DFT results

Pca2₁ ZrO2 with 6.25% Ge on the cation sites, Zr30Ge2O64 SQS (one configuration), (111) film strained biaxially by -2%, collective polarization reversal, anions crossing the cation planes, Pbcm-mediated / r2SCAN+rVV10 / mean anion shift relative to the cation sublattice: 0.760 Å / average dynamical charge per anion along the switching path: -2.03 e
polar orthorhombic (Pca21) ZrO2 with Al on 3.12% of the cation sites and F on 1.56% of the anion sites, stress-free, one quasi-random Zr31AlO63F cell, uniform polarization reversal through the tetragonal structure / r2SCAN+rVV10 / mean anion shift relative to the cation sublattice: 0.538 Å / average dynamical charge per anion along the switching path: -1.93 e
polar orthorhombic (Pca21) Hf0.5Zr0.5O2 with Ge on 3.12% of the cation sites, stress-free, one quasi-random Zr16Hf15GeO64 cell, uniform polarization reversal through the tetragonal structure / r2SCAN+rVV10 / mean anion shift relative to the cation sublattice: 0.533 Å / average dynamical charge per anion along the switching path: -1.95 e
polar orthorhombic (Pca21) ZrO2 with Y on 12.5% of the cation sites and Ta on 12.5% of the cation sites, stress-free, one quasi-random Zr24Y4Ta4O64 cell, uniform polarization reversal with the polar and spacer layers swapping roles / r2SCAN+rVV10 / mean anion shift relative to the cation sublattice: 0.566 Å / average dynamical charge per anion along the switching path: -1.97 e
wurtzite ZnO with 41.7% Cd on the cation sublattice, cell relaxed to zero stress, single Zn28Cd20O48 SQS, all units switched together via the layered hexagonal phase / r2SCAN+rVV10 / mean anion shift relative to the cation sublattice: 1.261 Å / average dynamical charge per anion along the switching path: -2.00 e
polar orthorhombic (Pca21) ZrO2, (001) film at +1% biaxial strain, uniform polarization reversal through the tetragonal structure / r2SCAN+rVV10 / mean anion shift relative to the cation sublattice: 0.555 Å / average dynamical charge per anion along the switching path: -1.93 e
Al,F-codoped polar orthorhombic Hf0.5Zr0.5O2 (Pca2₁) with Al on 3.12% of cation sites and F on 1.56% of anion sites, zero stress, single Zr16Hf15AlO63F SQS, homogeneous polarization switching via Pbcm, O ions crossing the cation planes / r2SCAN+rVV10 / mean anion shift relative to the cation sublattice: 0.725 Å / average dynamical charge per anion along the switching path: -2.00 e
(Ca, Ta)-codoped w-GaN with Ca on 4.17% and Ta on 2.08% of cation sites, cell relaxed to zero stress, single Ga45Ca2TaN48 SQS, all units switched together via the layered hexagonal phase / r2SCAN+rVV10 / mean anion shift relative to the cation sublattice: 1.272 Å / average dynamical charge per anion along the switching path: -2.98 e
polar orthorhombic (Pca21) HfO2 with La on 3.12% of the cation sites and Ta on 3.12% of the cation sites, stress-free, one quasi-random Hf30LaTaO64 cell, uniform polarization reversal through the tetragonal structure / r2SCAN+rVV10 / mean anion shift relative to the cation sublattice: 0.570 Å / average dynamical charge per anion along the switching path: -1.95 e
Pca2₁ Hf0.5Zr0.5O2 with 3.12% C on the cation sites, zero stress, single Zr16Hf15CO64 SQS, homogeneous polarization switching via Pbcm, O ions crossing the cation planes / r2SCAN+rVV10 / mean anion shift relative to the cation sublattice: 0.720 Å / average dynamical charge per anion along the switching path: -2.02 e
Hf0.5Zr0.5O2:Ca (Pca2₁, 3.12% cation-site substitution, 1.56% of O sites vacant for charge balance), (111)-oriented film at +2% epitaxial strain, biaxial, one Zr16Hf15CaO63 special quasirandom structure, uniform switching in which polar layers become spacers and vice versa / r2SCAN+rVV10 / mean anion shift relative to the cation sublattice: 0.501 Å / average dynamical charge per anion along the switching path: -1.96 e
ZrO2 (polar orthorhombic, No. 29) doped with Sc and Nb on 12.5% and 12.5% of the cation sites respectively, zero stress, single Zr24Sc4Nb4O64 SQS, homogeneous polarization switching via Pbcm, O ions crossing the cation planes / r2SCAN+rVV10 / mean anion shift relative to the cation sublattice: 0.694 Å / average dynamical charge per anion along the switching path: -2.01 e
HfO2:Sr (Pca2₁, 3.12% cation-site substitution, 1.56% of O sites vacant for charge balance), (111)-oriented film at +1% epitaxial strain, biaxial, one Hf31SrO63 special quasirandom structure, uniform switching in which polar layers become spacers and vice versa / r2SCAN+rVV10 / mean anion shift relative to the cation sublattice: 0.528 Å / average dynamical charge per anion along the switching path: -1.94 e
wurtzite AlN doped with Ge (18.8% of cation sites), charge-compensated by cation vacancies (6.25% of cation sites), cell relaxed to zero stress, single Al36Ge9N48 SQS, all units switched together via the layered hexagonal phase / r2SCAN+rVV10 / mean anion shift relative to the cation sublattice: 1.189 Å / average dynamical charge per anion along the switching path: -2.99 e
Pca2₁ HfO2 with 25% Zr on the cation sites, zero external stress, single Hf24Zr8O64 SQS cell, concerted ferroelectric switching via tetragonal geometry / r2SCAN+rVV10 / mean anion shift relative to the cation sublattice: 0.573 Å / average dynamical charge per anion along the switching path: -1.95 e
polar orthorhombic (Pca21) ZrO2 with Ce on 12.5% of the cation sites, with the dopants filling adjacent cation planes in turn, normal to the polar phase's b axis, stress-free, Zr28Ce4O64 cell, uniform polarization reversal with the polar and spacer layers swapping roles / r2SCAN+rVV10 / mean anion shift relative to the cation sublattice: 0.512 Å / average dynamical charge per anion along the switching path: -1.96 e